DFT results

Crystal & Space group & Theory & Magnetization M [Bohr magnetons per atom] \\
\hline
Ni₅PdPtMn & P4/mmm & LDA & 0.58 \\